Compound; Symmetry; Case; Method; N(E) within ~0.4 eV of EF [states/eV per atom]; Degree of spin polarisation around EF [%]; Cell spin magnetic moment [Bohr magnetons]; Maximum local spin moment [Bohr magnetons]
RuCo₂Ni; P4/mmm, no. 123; Au-for-Ru substitution, 25% Au; DFT (LDA); 1.648; -12.50; 13.22; 1.276